{"formula": "Y4Hf3ZrBi4", "sg": "C2/m, monoclinic", "xc": "r²SCAN", "average distance from the Bi site to its 9 nearest neighbors [Å]": 3.140}